tetragonal ordered In$_{0.75}$Ga$_{0.25}$Sb in P$\bar{4}$m2, Vac$_{\mathrm{In}}$ (q = 0) center (site 1 of 2), 32-site supercell by hybrid DFT (HSE06) => calculated energy separation between the highest filled and lowest empty states 0.000 eV
NiSnSb in R-3m, In substituting for Sn, 12.5% In by DFT (r2SCAN) => unit-cell parameter a 4.509 Å, lattice constant c 21.16 Å, average nearest-neighbor distance at the 4-coordinate dopant site 2.761 Å, volume change per atom -0.524 %
orthorhombic SrCo$_2$Ga$_5$ in Immm, (100) slab, 7.9 Å slab by r²SCAN+rVV10 => E$_{surf}$ 1.46 J/m^2
orthorhombic Sr$_3$Mg$_4$Au$_4$ in Immm, Mg$_{\mathrm{Sr}}$ (q = 0) center (14-fold site), 33-site supercell by DFT (r2SCAN) => average outward breathing displacement of the defect's nearest neighbours -0.088 Å, maximum host-atom displacement 0.277 Å
cubic Sr$_2$OsH$_6$ in Fm$\bar{3}$m, (110) slab, 8.0 Å slab by r²SCAN+SOC => conduction band minimum below the vacuum level 1.95 eV
tetragonal TiNbRu$_2$ in P4/mmm, (110) slab, 8.6 Å slab by GAM (remark: doubtful: it includes the strain energy of another functional's geometry) => E$_{surf}$ 2.69 J/m^2
monoclinic Si$_2$CN$_4$ in Pc, Se$_{\mathrm{Si}}$ center, 1 out of 8 by DFT (LDA) => calculated largest gap near E$_F$ 2.697 eV, calculated energy separation between the highest filled and lowest empty states 2.697 eV
tetragonal VGe$_2$ in I4/mmm, (100) slab, 4.9 Å slab by HSEsol => density of electronic states g(E) within roughly 0.2 eV on either side of the Fermi level 0.500 states/eV per atom
Ti$_3$Mo$_2$Zn, (101)-oriented slab, thickness ≈ 9 Å, indexed as {310} in the underlying cubic cell, Nb substituted for the outermost Ti by vdW-DF-cx => density of electronic states g(E) within roughly 0.2 eV on either side of the Fermi level 1.075 states/eV per atom
tetragonal Sr$_4$Zn$_4$BiAs$_3$F$_4$ in I4mm by SevenNet-0 (machine-learned potential) => volume per atom 20.7 A^3/atom
orthorhombic Mg$_4$MnNi$_7$ in C222$_1$, pair in the middle configuration by DFT (LDA) => density of electronic states g(E) within roughly 0.4 eV on either side of the Fermi level 0.879 states/eV per atom, largest local magnetic moment (spin contribution) 2.724 Bohr magnetons
monoclinic Ag$_3$In$_2$GaSe$_6$ in C2, Pb$_{\mathrm{In}}$ center (site 1 of 3), 1 out of 4 by DFT-PBEsol => calculated energy separation between the highest filled and lowest empty states 0.000 eV
hexagonal PtAu$_3$ in P$\bar{6}$m2, (11$\bar{2}$0) slab, 4.2 Å slab by DFT-PBEsol => WF 5.23 eV
monoclinic Nb$_5$VCr$_2$ in C2 by PET-OMat-S (machine-learned potential) => G$_H$ 23.94 GPa, Hill Young's modulus E$_H$ 68.81 GPa, highest Γ-point phonon frequency of the simulation cell 258.6 cm-1, energy of mixing ΔE$_{mix}$ (reference states: V$_3$Cr and Nb$_3$Cr, both in space group Immm) 20.92 meV/atom, ν (Hill average) 0.437, longitudinal wave speed c$_L$ in a polycrystal 5.172 km s⁻¹
tetragonal Ti$_2$VAu in P4$_2$/mmc, neutral vanadium on the Ti site, 32-site supercell by DFT-PBEsol => density of electronic states g(E) within roughly 0.4 eV on either side of the Fermi level 1.042 states/eV per atom
rhombohedral KGdS$_2$ in R$\bar{3}$m, (11$\bar{2}$0) slab, 8.1 Å slab by DFT-PBEsol => IP 4.53 eV